Simulation summary

At the HSE level, Ti<sub>6</sub>CSb<sub>2</sub> (1 0 1) in Fm-3m, no. 225 (9.6 Å film) shows a work function of 4.0 eV.
At the DFT-LDA level, the (100) surface of Sc2Mn2CSi2 in I4/mmm (9.4 Å film) shows a work function of 4.1 eV.
According to r²SCAN, BaRh<sub>2</sub>In (10-10) in P6<sub>3</sub>/mmc, no. 194 (12.0 Å film) has a work function of 3.0 eV.
According to GGA-PBEsol, Ir<sub>6</sub>Zn<sub>5</sub>Ge (0 1 0) in Cmmm, no. 65 (6.4 Å film) has a work function of 5.1 eV.
At the HSE level, a (010)-oriented slab of Au<sub>5</sub>Cu (about 8 Å thick ({11-20} on the underlying hexagonal axes)) shows a work function of 4.9 eV.
According to r2SCAN+D4, Ag<sub>4</sub>Al (1 1 0) in I4/m, no. 87 (9.0 Å film) (remark: doubtful) has a work function of 4.0 eV.
At the GGA-PBEsol level, Ni<sub>6</sub>Ge<sub>2</sub>Si (10-10) in P-62m, no. 189 (22.2 Å film) shows a work function of 4.9 eV.
At the GGA-PBEsol level, VHfTaC<sub>3</sub> (1 0 0) in I4mm, no. 107 (9.4 Å film) shows a work function of 3.9 eV.
At the r2SCAN+SOC level, LiZrSe<sub>2</sub> (11-20) in P-3m1, no. 164 (11.0 Å film) shows a work function of 4.3 eV.
According to GGA-PBEsol, the (10-11) surface of Au2AgZn4 in R-3m (11.1 Å film) has a work function of 4.2 eV.
At the optB88-vdW level, Pd<sub>7</sub>InSb<sub>2</sub> (1 0 0) in I4/mmm, no. 139 (4.0 Å film) shows a work function of 4.8 eV.
According to GGA-PBEsol, Ag<sub>3</sub>Cu<sub>2</sub>Al<sub>3</sub> (11-20) in R3m, no. 160 (7.1 Å film) has a work function of 4.2 eV.